First-principles data

- (100)-oriented monoclinic BiScO₃ surface in P2₁/c, 13.0 Å thick: HSEsol+SOC CBM depth below vacuum 2.71 eV
- tetragonal B₅N₄P in I4̄m2: DFT (PBEsol) formation energy -0.88 eV atom⁻¹
- B20 NiSi in P213, V substituting for Si, 1 in 16: SCAN+rVV10 density of electronic states g(E) within roughly 0.4 eV on either side of the Fermi level 0.429 states/eV per atom
- orthorhombic BiSn₂Ag in Cmcm: DFT (r2SCAN) lowest zone-center optical phonon frequency (negative if imaginary) 17.56 cm-1
- rhombohedral AgPt₂Mg₄ in R3̄m, neutral Hᵢ, relative to the pure elements, supercell of 28 atoms: PET-MAD-S 1.6 (machine-learned potential) formation enthalpy 0.09 eV
- Ag2Al7 in P-31m, (11-20) surface, 7.6 Å film: SevenNet-0 (machine-learned potential) surface energy 0.58 J/m2
- tetragonal ZnPdLaGe₂ in I4̄m2, neutral Zn(Pd), 25 atoms per supercell: DFT (PBEsol) (remark: doubtful: the average over energy may be far from the value at the Fermi level itself, and can even change the other way) density of electronic states g(E) within roughly 0.4 eV on either side of the Fermi level 0.271 states/eV per atom
- (110)-oriented cubic Pt₂ScY surface in Fm3̄m, 4.8 Å thick: optB88-vdW workfunction 3.37 eV